First-principles data

According to HSE, an interstitial Pt atom (Pt_i) in non-crystalline Si3N4 (⟨…⟩ over sites) (remark: this method failed its lab check in oxides; a learned potential made the glass) has a charge-state transition level (+/2+) referenced to the VBM of 0.89 eV, a charge-state transition level (+/2+) under the CBM of 3.32 eV, a charge-state transition level (0/+) referenced to the VBM of 0.88 eV, a charge-state transition level (0/+) under the CBM of 3.33 eV, a charge-state transition level (−/0) referenced to the VBM of 3.30 eV and a charge-state transition level (−/0) under the CBM of 0.91 eV.

According to r²SCAN+rVV10, glassy Ta2O5–SiO2–TiO2 (46 mol% Ta2O5, 35 mol% SiO2, 19 mol% TiO2) (remark: a learned potential made the glass; this method failed its lab check; its conductivities tend to be low) has a thermal conductivity (Allen-Feldman, 100 K) of 0.340 W m-1 K-1, a thermal conductivity (Allen-Feldman, 150 K) of 0.454 W m-1 K-1, a thermal conductivity (Allen-Feldman, 200 K) of 0.537 W m-1 K-1, a thermal conductivity (Allen-Feldman, 250 K) of 0.601 W m-1 K-1, a thermal conductivity (Allen-Feldman, 400 K) of 0.718 W m-1 K-1 and a thermal conductivity (Allen-Feldman, 500 K) of 0.760 W m-1 K-1.

At the r²SCAN with HSE06's shift level, non-crystalline silicon zinc oxide (Si0.69Zn0.31O1.69) (remark: a learned potential made the glass) shows a calculated Tauc gap energy ET of 4.674 eV and a refractive index at 633 nm of 1.568.

At the r²SCAN+rVV10 level, non-crystalline aluminum hafnium silicon oxide (Al0.47Hf0.39Si0.14O1.765) (remark: a learned potential made the glass; this method failed its lab check; its conductivities tend to be low) shows a thermal conductivity (Allen-Feldman, 300 K) of 0.891 W m-1 K-1 and a heat diffusivity at 300 K of 0.364 mm²/s.

According to r²SCAN+rVV10, non-crystalline hafnium barium silicon aluminum oxide (Hf0.44Ba0.27Si0.2Al0.09O1.685) (remark: a learned potential made the glass; this method failed its lab check; its conductivities tend to be low) has a thermal conductivity (Allen-Feldman, 600 K) of 0.613 W m-1 K-1.

At the r²SCAN+rVV10 level, non-crystalline indium zinc silicon tin oxide (In0.54Zn0.34Si0.06Sn0.06O1.39) (remark: a learned potential made the glass) shows a Cahill-Pohl minimum thermal conductivity at 300 K of 0.89 W m-1 K-1, a Cahill-Pohl minimum thermal conductivity at high temperature of 1.0 W m-1 K-1, a longitudinal acoustic (LA) sound velocity vLA of 4.95 km/s and a transverse sound velocity of 2.44 km/s.

According to r²SCAN+rVV10, amorphous Si85N15 at 2.255 g/cm³ (remark: a learned potential made the glass) has a Cahill-Pohl minimum thermal conductivity at 300 K of 1.1 W m-1 K-1, a Cahill-Pohl minimum thermal conductivity at high temperature of 1.3 W m-1 K-1, a longitudinal acoustic (LA) sound velocity vLA of 7.70 km/s and a transverse sound velocity of 4.66 km/s.

According to r²SCAN, non-crystalline Ni-Si-B (34 at.% Si and 12 at.% B, balance Ni) (remark: a learned potential made the glass; this method failed its lab check) has a κ_total(100 K) of 1.76 W m-1 K-1, a κ_total(150 K) of 2.50 W m-1 K-1, a κ_total(200 K) of 3.19 W m-1 K-1, a κ_total(250 K) of 3.85 W m-1 K-1, a κ_total(400 K) of 5.86 W m-1 K-1 and a κ_total(500 K) of 7.22 W m-1 K-1.

At the r²SCAN with HSE06's shift level, non-crystalline Se-Ge-Sb (11 at.% Ge and 11 at.% Sb, balance Se) (remark: a learned potential made the glass; this method failed a lab check: Tauc gap, between like materials) shows a calculated Tauc gap energy ET of 1.408 eV.

At the r²SCAN+rVV10 level, amorphous Sn35In26Ga24Si15 oxide (remark: a learned potential made the glass) shows an average Ga Born effective charge Z* of 2.99 e, an average In Born effective charge Z* of 3.30 e, an average O Born effective charge Z* of -1.99 e, an average Si Born effective charge Z* of 3.37 e and an average Sn Born effective charge Z* of 4.00 e.

According to r²SCAN+rVV10, non-crystalline SiCaON (26.2 at.% Si, 13.5 at.% Ca, 48.8 at.% O and 11.4 at.% N) (remark: a learned potential made the glass) has a harmonic heat capacity at 100 K of 0.268 J/(g K), a harmonic heat capacity at 150 K of 0.421 J/(g K), a harmonic heat capacity at 200 K of 0.543 J/(g K), a harmonic heat capacity at 250 K of 0.642 J/(g K), a harmonic heat capacity at 300 K of 0.723 J/(g K) and a harmonic heat capacity at 400 K of 0.841 J/(g K).

At the HSE level, interstitial Na in amorphous WO3 (remark: this method failed its lab check; a learned potential made the glass; the carrier often lies away from the defect) shows a standard deviation of the (+1/0) trap level above EV among sites of 0.18 eV.